When H2 adsorbed on Ru(0001) precovered with 7.9 H per nm² (1.02 nm² cell) is calculated with r2SCAN+rVV10//rev-vdW-DF2 (remark: the same calculation in rev-vdW-DF2 missed its lab check on clean surfaces; it may split as it lands), the change in adsorption energy from the clean surface (positive if weaker) is 0.01 eV.

When the metal atom (of those within 4 Å) whose 1s level changes most at an O vacancy (charge +2) in amorphous phase of InGaZnO4 (3 K/ps quench) is calculated with r2SCAN ΔSCF (remark: not checked against measurements; a learned potential made the glass; some sites include a lasting rearrangement of the glass), the scatter (1σ) of the core-level In 3d binding-energy shift (over 11 sites where that is In) is 0.27 eV and the scatter (1σ) of the core-level Zn 2p binding-energy shift (over 11 sites where that is Zn) is 0.28 eV.